1. HfZr2CN2 [I4/mmm], (110) surface plane, film 4.6 angstroms in thickness: HSE calculated band gap 0.00 eV
2. Ru2AuAl3 [P4/mmm], (110) surface plane, film 6.5 angstroms in thickness: GGA-PBEsol calculated band gap 0.00 eV
3. 2H-TaS2, sheet, 3-layer: r2SCAN+D3(BJ) cleavage energy 0.45 J/m²
4. FeGa [R-3m]: N12 density of states within about 0.4 eV of the Fermi level 0.794 states/eV per atom, spin polarisation near the Fermi level -34.79 %, largest spin moment on one atom 2.123 μB